{"compound": "TaSrNO2", "space_group": "I4cm", "system": "C(N) defect, 1 in 8", "method": "LDA", "remark": "doubtful: it includes the strain energy of another functional's geometry", "substitution energy [eV]": 5.24}
{"compound": "AlLiCs2Cl6", "space_group": "Fm-3m", "system": "Pb(Al) defect, 1 in 4", "method": "mBEEF", "remark": "doubtful: it includes the strain energy of another functional's geometry", "substitution energy [eV]": 2.95}